Simulation summary

Compound & Space group & Functional & Result \\
\hline
Ir$_3$AgCu$_4$ & No. 8 & PBEsol & formation energy from the elements 0.21 eV per atom \\
ordered MgS$_{0.2}$Se$_{0.2}$Te$_{0.6}$ & No. 160 & r2SCAN & calculated E$_g$ 2.31 eV \\